Computed values

Formula, Case, Theory, Remark, Result
"TiN (100), bare", "reaction Co(CO)3(NO) → O* + C3CoNO3*, 1.16 nm² supercell", r2SCAN+rVV10, this method missed its lab check on barriers; its electronic state is in doubt; other bonds change too, ΔE‡ relative to the separated reactants -1.95 eV
"Cu (111), bare", "reaction [C4H8S]H* + RuO4 → [C4H8S]ORuO2(OH)* at a full inhibitor layer of butanethiol (bound by BuSH → C4H9S* + ½ H2; 6.1 per nm²), 1.48 nm² slab cell, gas phase at 10 Pa", transition-state theory on optB88-vdW//r2SCAN+rVV10, "not checked against measurements; an unconfirmed saddle; the adsorbed precursor is ionized, so this holds only at about one per cell; with estimated vibrations", log10 of the forward rate constant from the adsorbed state (s⁻¹) at 250 °C -0.1
"W (110), bare", "reaction [C6H12BO2]* + Hf(NMe2)4 → NMe2* + [C6H12BO2]Hf(NMe2)3* (Hf(NMe2)4 = tetrakis(dimethylamido)hafnium) at a full inhibitor layer of pinacolborane (bound by HBpin → BC6H12O2* + ½ H2; 2.7 per nm²), 1.48 nm² slab cell, gas phase at 10 Pa", transition-state theory on rev-vdW-DF2//r2SCAN+rVV10, "not checked against measurements; from a constrained structure, not a true saddle; with estimated vibrations", log10 of the forward rate constant from the adsorbed state (s⁻¹) at 250 °C -37.5
a-HfO2 slab with 6.7 surface OH per nm², "reaction O-H* + Hf(NO3)4 → O-Hf(NO3)3* + HNO3 at a full inhibitor layer of bis(dimethylamino)dimethylsilane (bound by SiMe2(NMe2)2 + H* → SiC4H12N* + C2H7N; 1.7 per nm²), less one molecule per cell,, 1.19 nm² slab cell, gas phase at 10 Pa", transition-state theory on optB88-vdW//r2SCAN+rVV10, "not checked against measurements; from a constrained structure, not a true saddle; one patch of a glass that a learned potential made; other bonds change too; with estimated vibrations", "log₁₀ of the net reaction rate per surface site (s⁻¹) at 150 °C, side reactions ignored 4.1; log₁₀ of the net reaction rate per surface site (s⁻¹) at 250 °C, side reactions ignored 4.0"
"Si(100)-(2×1), with one H on each dimer atom, carrying the product of Si-H* + MoCp2H2 → Si-MoH2(C5H5)* + CpH", "reaction MoH2(C5H5)* + H2 → MoH3* + CpH, 1.18 nm² cell, gas at 10 Pa", transition-state theory on ωB97M-V//r2SCAN+rVV10, "not checked against measurements; a barrierless path may exist; a higher saddle may lie on the way; the precursor's own reaction is doubtful; the product can fall back, so it assumes a further step that takes 1 s; the saddle covers only part of the step", "log₁₀ of the net reaction rate per surface site (s⁻¹) at 150 °C, side reactions ignored -17.7; log₁₀ of the net reaction rate per surface site (s⁻¹) at 250 °C, side reactions ignored -14.0; log₁₀ of the net reaction rate per surface site (s⁻¹) at 350 °C, side reactions ignored -13.0; log₁₀ of the net reaction rate per surface site (s⁻¹) at 450 °C, side reactions ignored -12.7"
a-SiO2 slab with 4.1 surface OH per nm², "reaction Mo(PhEt)2 → Mo(PhEt)* + PhEt (Mo(PhEt)2 = bis(ethylbenzene)molybdenum), 1.45 nm² slab cell, gas phase at 10 Pa", transition-state theory on rev-vdW-DF2//r2SCAN+rVV10, "this method missed its lab check on sticking probabilities; a lower path may exist; from a constrained structure, not a true saddle; one patch of a glass that a learned potential made; the slab has a lower form; with estimated vibrations", "log₁₀ of the net reaction rate per surface site (s⁻¹) at 150 °C, side reactions ignored -17.5"
"Ru (0001), bare", "TiI4 adsorbed on a full inhibitor layer of aniline (bound by aniline → C6H6N* + ½ H2; 1.9 per nm²), 1.57 nm² slab cell, gas phase at 10 Pa", transition-state theory on rev-vdW-DF2//r2SCAN+rVV10, not checked against measurements; with estimated vibrations, "log₁₀ of the equilibrium fractional surface coverage of the undissociated molecule at 400 °C, reactions excluded 0.0"
"Co (0001), bare", "reaction C4H9S* + H2 → BuSH + H* at a full inhibitor layer of butanethiol (bound by BuSH → C4H9S* + ½ H2; 6.1 per nm²), 1.47 nm² slab cell, gas phase at 10 Pa", transition-state theory on optB88-vdW//r2SCAN+rVV10, r2SCAN+rVV10 missed its lab check on layers' densities and losses; a higher saddle may lie on the way; a lower path may exist; the saddle may be that of another motion, "log₁₀ of the net reaction rate per surface site (s⁻¹) at 150 °C, side reactions ignored -13.5; log₁₀ of the net reaction rate per surface site (s⁻¹) at 250 °C, side reactions ignored -9.4; log₁₀ of the net reaction rate per surface site (s⁻¹) at 350 °C, side reactions ignored -6.8; log₁₀ of the net reaction rate per surface site (s⁻¹) at 450 °C, side reactions ignored -5.2"
"Mo (110), bare", "H2 adsorbed on a full inhibitor layer of trimethoxy(propyl)silane (bound by Si(nPr)(OMe)3 → SiC5H13O2* + CH2O* + ½ H2; 2.0 per nm²), 1.54 nm² supercell", transition-state theory on optB88-vdW//r2SCAN+rVV10, r2SCAN+rVV10 missed its lab check on layers' densities and losses, log10 of the first-order rate constant for molecular desorption in s⁻¹ at 150 °C 11.5; log10 of the first-order rate constant for molecular desorption in s⁻¹ at 250 °C 11.5; log10 of the first-order rate constant for molecular desorption in s⁻¹ at 350 °C 11.5; log10 of the first-order rate constant for molecular desorption in s⁻¹ at 450 °C 11.4
β-Si3N4(0001) slab with surface densities of 6.0 nm⁻² for Cl and 6.0 nm⁻² for NH, "bis(ethylcyclopentadienyl)ruthenium adsorbed, 1.50 nm² slab cell, gas phase at 10 Pa", transition-state theory on r2SCAN+rVV10, not checked against measurements, "log₁₀ of the equilibrium fractional surface coverage of the undissociated molecule at 250 °C, reactions excluded -8.6"
a-Al2O3 slab with 7.2 surface OH per nm², "reaction O-[C3H9Si]* + MoO2(acac)2 → O-MoO(acac)2(O[C3H9Si])* (MoO2(acac)2 = bis(acetylacetonato)dioxomolybdenum) at a full inhibitor layer of (dimethylamino)trimethylsilane (bound by SiMe3(NMe2) + H* → SiC3H9* + C2H7N; 2.7 per nm²), less one molecule per cell,, 1.11 nm² supercell", r2SCAN+rVV10, not checked against measurements; an unconfirmed saddle; one patch of a glass that a learned potential made; the slab has a lower form, ΔE‡ relative to the separated reactants 0.97 eV
bare Ir(111), "reaction MoO2Cl2 → MoO2Cl* + Cl* at a full inhibitor layer of aniline (bound by aniline → aniline*; 1.3 per nm²), less one molecule per cell,, 1.59 nm² cell", r2SCAN+rVV10, an unconfirmed saddle, QTAIM charge of the reacting Mo atom at the transition state 2.09 e; QTAIM charge of the reacting Cl atom at the transition state -0.51 e